[ωB97X-D3(BJ)] the transition state of the gas-phase abstraction Zn(CH3)2 + OH → Zn(CH2)(CH3) + H2O, doublet path: magnitude of the imaginary frequency = 1425 cm-1, Zn-O distance (additional bond between the two reactants) = 2.01 Å, Zn-O Mayer bond order (additional bond between the two reactants) = 0.45, total Hirshfeld charge on the first reactant's atoms = 0.21 e, net spin population on the first reactant's atoms = 0.95
[ωB97M-V//ωB97X-D3(BJ)] H⁻ + TaHCl3 dissociation channel of isolated TaH2Cl3⁻ (remark: not checked against measurements): dissociation energy at 0 K = 3.66 eV